At the DFT-r2SCAN level, Ag2Zn3 (space group I4/mmm) shows a colour CIELAB (L*) of 87, a colour CIELAB (a*) of -1, a colour CIELAB (b*) of -1 and a colour CIELAB (C*) of 1. According to DFT-r2SCAN, Cu2Ga (space group P-62m) has a colour CIELAB (L*) of 80, a colour CIELAB (a*) of 2, a colour CIELAB (b*) of -5 and a colour CIELAB (C*) of 5. At the DFT-r2SCAN level, YNi2Ge3 (space group I4/mmm) shows a colour CIELAB (L*) of 74, a colour CIELAB (a*) of 3, a colour CIELAB (b*) of 0.00 and a colour CIELAB (C*) of 3. At the DFT-r2SCAN level, CaCuAl4 (space group Cmcm) shows a colour CIELAB (L*) of 85, a colour CIELAB (a*) of 0.00, a colour CIELAB (b*) of -1 and a colour CIELAB (C*) of 1. At the DFT-r2SCAN level, AcIrZn (space group P63/mmc) shows a colour CIELAB (L*) of 81, a colour CIELAB (a*) of -4, a colour CIELAB (b*) of 4 and a colour CIELAB (C*) of 6. At the DFT-r2SCAN level, Y2NiPd3Ge4 (space group P-4m2) shows a colour CIELAB (L*) of 75, a colour CIELAB (a*) of 5, a colour CIELAB (b*) of 6 and a colour CIELAB (C*) of 8. According to DFT-r2SCAN, MgAu2Al (space group P4/mmm) has a colour CIELAB (L*) of 94, a colour CIELAB (a*) of -1, a colour CIELAB (b*) of 2 and a colour CIELAB (C*) of 2. At the DFT-r2SCAN level, Hf4CuC3 (space group P63/mmc) shows a colour CIELAB (L*) of 74, a colour CIELAB (a*) of -1, a colour CIELAB (b*) of 2 and a colour CIELAB (C*) of 2. According to r2SCAN+rVV10, La6TeBr8 (space group R-3) has a colour CIELAB (L*) of 69, a colour CIELAB (a*) of 5, a colour CIELAB (b*) of 4 and a colour CIELAB (C*) of 7. At the DFT-r2SCAN level, Ta3GaB2 (space group P63/mmc) shows a colour CIELAB (L*) of 76, a colour CIELAB (a*) of 3, a colour CIELAB (b*) of 4 and a colour CIELAB (C*) of 4. At the DFT-r2SCAN level, SrAg3S3 (space group R-3) shows a colour CIELAB (L*) of 41, a colour CIELAB (a*) of -3, a colour CIELAB (b*) of -12 and a colour CIELAB (C*) of 12. At the DFT-r2SCAN level, LaPt2Zn (space group R-3m) shows a colour CIELAB (L*) of 77, a colour CIELAB (a*) of 3, a colour CIELAB (b*) of -3 and a colour CIELAB (C*) of 5. At the DFT-r2SCAN level, La2MnZnC (space group P4/mmm) shows a colour CIELAB (L*) of 77, a colour CIELAB (a*) of 1, a colour CIELAB (b*) of 3 and a colour CIELAB (C*) of 4. At the DFT-r2SCAN level, Ti2RhGa (space group F-43m) shows a colour CIELAB (L*) of 81, a colour CIELAB (a*) of -3, a colour CIELAB (b*) of 1 and a colour CIELAB (C*) of 4. At the DFT-r2SCAN level, La2AgZn3Al4 (space group P-4m2) shows a colour CIELAB (L*) of 80, a colour CIELAB (a*) of 0.00, a colour CIELAB (b*) of 1 and a colour CIELAB (C*) of 1. According to DFT-r2SCAN, Sc4ZrIn5 (space group P4/mmm) has a colour CIELAB (L*) of 75, a colour CIELAB (a*) of 1, a colour CIELAB (b*) of -1 and a colour CIELAB (C*) of 2.